Relaxed structures from a DFT study of SiH4 adsorbed on Si-terminated Mo3Si(110) precovered with 3.7 N(CH3)2 per nm²

They can include metastable forms and reference structures, such as a clean host or a free molecule. Learned potentials proposed many of the starting structures, and made any amorphous part.

A slab (C10H30Mo48N5Si24), relaxed in rev-vdW-DF2 with the first 32 atoms held:
117
Lattice="11.9807 0 0 -3.9936 11.2955 0 0 0 27.5" pbc="T T F"
Si 5.99 0 6
Si 9.984 1.412 6
Si 1.997 2.824 6
Si 5.99 4.236 6
Si -1.997 5.648 6
Si 1.997 7.06 6
Si 5.99 8.472 6
Si -1.997 9.884 6
Mo 0.499 0.706 6.865
Mo 3.494 0.706 6.865
Mo -0.499 3.53 6.865
Mo 8.486 3.53 6.865
Mo 4.493 6.354 6.865
Mo 7.488 6.354 6.865
Mo 0.499 9.178 6.865
Mo 3.494 9.178 6.865
Mo 7.987 0.706 7.729
Mo 5.99 2.118 7.729
Mo 3.994 3.53 7.729
Mo 1.997 4.942 7.729
Mo 0 6.354 7.729
Mo -1.997 7.766 7.729
Mo 7.987 9.178 7.729
Mo 5.99 10.589 7.729
Mo 1.498 2.118 8.594
Mo 10.483 2.118 8.594
Mo 6.489 4.942 8.594
Mo 9.485 4.942 8.594
Mo 2.496 7.766 8.594
Mo 5.491 7.766 8.594
Mo -1.498 10.589 8.594
Mo 1.498 10.589 8.594
Si 0.008 0.006 9.431
Si 3.986 1.403 9.442
Si 7.99 2.837 9.437
Si 0.007 4.241 9.444
Si 4.003 5.664 9.436
Si 7.976 7.048 9.438
Si 0.004 8.467 9.449
Si 3.983 9.876 9.46
Mo 9.443 0.643 10.319
Mo 6.525 0.779 10.328
Mo 5.427 3.44 10.3
Mo 2.578 3.601 10.31
Mo 1.461 6.294 10.345
Mo -1.472 6.422 10.345
Mo -2.558 9.088 10.293
Mo 6.543 9.236 10.323
Mo 0.004 2.147 11.135
Mo 9.998 3.544 11.148
Mo 5.98 6.349 11.124
Mo -0.006 10.574 11.127
Mo 2.004 0.714 11.15
Mo 8.003 4.952 11.162
Mo 3.987 7.765 11.176
Mo 1.989 9.163 11.188
Mo 7.584 2.193 12.01
Mo 7.549 10.702 11.993
Mo 0.459 4.903 12.052
Mo 3.558 5.013 12.075
Mo 8.391 7.652 12.11
Mo -0.484 7.794 12.071
Mo 4.461 10.56 12.057
Mo 4.422 1.984 12.152
Si 5.938 4.141 12.639
Si -2.072 9.787 12.64
Si 6.034 0.03 12.749
Si 2.065 2.909 12.676
Si 5.998 8.545 12.746
Si 9.997 1.387 12.817
Si -1.997 5.682 12.883
Si 1.957 7.032 12.861
N 7.083 8.006 14.144
N 5.164 0.882 14.158
H 6.428 5.995 14.267
H -0.491 10.868 14.256
H 0.177 2.481 14.43
H 8.871 3.51 14.412
H 3.031 9.172 14.437
N 10.459 1.246 14.529
H 6.875 2.061 14.608
N 9.913 5.315 14.615
N 2.23 7.236 14.597
H 7.633 10.013 14.595
C 4.116 0.188 14.925
C 6.713 6.82 14.929
H 4.845 11.276 14.978
C 5.998 1.628 15.115
H 1.445 5.343 15.079
H -0.912 6.998 15.119
C 7.526 9.038 15.095
C -0.372 1.87 15.158
C 9.128 4.244 15.188
C 2.885 8.383 15.189
H 3.465 0.929 15.42
C 9.58 0.612 15.494
H 7.568 6.509 15.544
H 8.505 8.764 15.523
H 0.321 1.106 15.565
H 5.418 2.456 15.556
H 8.181 4.603 15.641
C -1.524 6.222 15.606
C 2.006 6.164 15.551
H 5.865 7.046 15.605
H 3.88 8.118 15.605
H 0.573 10.831 15.697
H 6.348 0.958 15.922
H 2.963 5.75 15.93
H 6.792 9.136 15.915
H -0.674 2.521 16
H 9.693 3.733 15.989
H 2.278 8.794 16.021
H 9.034 1.363 16.101
H -2.321 6.726 16.191
H 6.164 11.276 16.191
H -0.887 5.676 16.328
H 1.432 6.532 16.422
